DFT results

At the r²SCAN+rVV10 level, the reaction Si-H* + B2H6 → Si-B2H5* + H2 on Si(110) at 1 ML H coverage (one H on every top-layer Si) (lateral cell area: 1.25 nm²) (remark: this method missed its lab check on barriers; a lower path may exist) shows an activation energy from the adsorbed state of 1.71 eV and a ΔE$_{TS}$ (vs. separated reactants) of 1.53 eV. At the RPBE//r²SCAN+rVV10 level, the reaction TiBr4 → TiBr3* + Br* on clean (0001) facet of Ru (lateral cell area: 1.01 nm²) (remark: r2SCAN+rVV10 missed its lab check on barriers; a higher saddle may lie on the way; other bonds change too; the adsorbed molecule has a nearly broken bond) shows an activation energy from the adsorbed state of 0.01 eV. According to r²SCAN+rVV10, the etch step (*Ge)SiCl3 + *Ge-Cl → *Ge-*Ge + SiCl4(g), where the two that stay were already bonded before the step (SiCl4 leaving, with a neighbour's Cl; once the site has reacted with 2 HCl) on Cl-terminated Si$_{0.5}$Ge$_{0.5}$(100)-(2×1) with one Cl per dimer atom (four-coordinate Si site, Si-Cl = 2.03/2.03/2.04 Å and Si-Ge = 2.43 Å in the initial state, 2.43 Å bond dissociates, 1.22 nm² periodic cell) (remark: this method missed its lab check on barriers; includes the strain of a crowded layer; one random arrangement of the alloy) has an activation barrier of 1.16 eV. According to rev-vdW-DF2//r²SCAN+rVV10, the etch step (*O)2(*S)SiF + HCl(g) → (*O)2SiClF + *SH (HCl breaking the Si-S back bond; S in place of one of the site's O neighbours) on hydroxylated (101) face of α-cristobalite (SiO$_2$) bearing 4.9 Q³ silanols per nm² (periodic slab with a lateral area of 1.63 nm²) (remark: r2SCAN+rVV10 missed its lab check on barriers) has an activation barrier relative to the adsorbed reactants of 1.20 eV, a transition state energy E$_{TS}$ referenced to the free reactants of 0.91 eV, a reverse activation energy of 0.18 eV and an overall E$_a$ (max. rise from any state to a later state) of 1.20 eV.